Calculated properties

DD-r²SCANH predicts that trigonal Al1 N3 Sc1 Y1 (space group #156) has a calculated largest spacing between adjacent energy levels near the Fermi level of 1.156 eV and a calculated E_LUMO − E_HOMO of 1.156 eV.